crystal; symmetry; functional; result
LiVO₅P; Pnma, No. 62; r²SCAN+U; calculated electronic band gap 1.78 eV
ordered CuGaTe₁.₅S₀.₅; C2, No. 5; phonons at Γ and the response to a field (r²SCAN+rVV10); "static permittivity entered in the AMSET transport calculation 12.9; effective phonon energy for polar optical scattering 28 meV"